Simulation summary

We ran PET-OMat-S (machine-learned potential) on a (100) slab of Zr2ZnAl [I4/mmm] (10.7 Å film) and found that its surface energy γ is 1.43 J m-2. When a neutral Hf vacancy in HfZrV4 [F-43m] (24-atom cell) is calculated with r2SCAN+SOC, the DOS within ~0.4 eV of EF is 1.357 states/eV per atom. When the point defect Pt_As in Cu3AsS4 [I-42m] (1 in 4) is calculated with r²SCAN, the DOS within ~0.4 eV of EF is 0.286 states/eV per atom. When the point defect Ta_Zr (14-fold site) in Zr6FeSb2 [P31m] (1 in 18) is calculated with r²SCAN, the DOS within ~0.4 eV of EF is 0.870 states/eV per atom. We ran GGA-PBEsol on a (10-11) slab of Mn2Fe2Co [R-3m] (4.2 Å film) (remark: doubtful) and found that its average nearest-neighbor distance ⟨dNN⟩ is 2.284 Å, its separation of the film's two opposite outermost atomic planes is 3.571 Å and its minimum distance between any two atoms is 2.137 Å. We ran MACE-MPA-0 (machine-learned potential) on O substituting for N in Zr4AlN2 [Cmcm] (1 in 8) and found that its substitution energy is -1.53 eV. We ran HSE on the point defect v_Ge^0 (site 3 of 6) in SnGe3 [R3m] (32-atom cell) and found that its DOS within ~0.4 eV of EF is 0.095 states/eV per atom. When the point defect Re_Ta (site 2 of 2) in 4H(b)-TaSe2 (1 in 12) is calculated with HSE06+D3(BJ), the DOS within ~0.4 eV of EF is 0.352 states/eV per atom.